Simulation summary

We ran DFT (r2SCAN) on LiIn3 in Pm-3m and found that its lattice constant a is 4.511 Å.